Calculated properties

1. Si: the Si(001) surface with 2 Br and 1 H added, and 2 Si removed, structure c214f3: PBEsol energy change from the start -2.85 eV